ωB97X-D3(BJ) predicts that the transition state of the gas-phase protolysis Pt(MeCp)(CH3)F2 + HF → Pt(MeCp)F3 + CH4 (S = 0 pathway) has a magnitude of the imaginary frequency of 946 cm-1, a Pt-H distance (additional bond between the two reactants) of 1.87 Å, a Pt-H Mayer bond order (additional bond between the two reactants) of 0.13 and a total Hirshfeld charge on the first reactant's atoms of 0.21 e.
ωB97X-D3(BJ) gives the TS of the silylation RuCl4(g) + SiHCl3(g) → Ru(SiCl3)Cl3(g) + HCl(g) (S = 0 pathway) a magnitude of the imaginary frequency of 408 cm-1, a Ru-Cl distance (additional bond between the two reactants) of 2.74 Å, a Ru-Cl Mayer bond order (additional bond between the two reactants) of 0.28, a Ru-H distance (additional bond between the two reactants) of 1.60 Å, a Ru-H Mayer bond order (additional bond between the two reactants) of 0.54 and a total Hirshfeld charge on the first reactant's atoms of -0.26 e.
B3LYP-D4/C-PCM predicts that the third transition state in the aqueous cleavage of the Si-O bond of Si(OSiH3)2(OH)-OSiH3 (a cluster model of SiO2) by HF with HCl (3 further explicit waters, etchant at 1 mol/L, its parts already together, associative path; at this point: H transfer) has a magnitude of the imaginary frequency of 522 cm-1.